First-principles data

vdW-DF-cx predicts that WSTe (R3m) (at a pressure of 2 GPa) has a calculated band gap of 0.46 eV. DFT (PBEsol) predicts that Ni₂NbZr (Pm) (-1.2% [010] uniaxial strain) has a volume of 15.1 Å³/atom.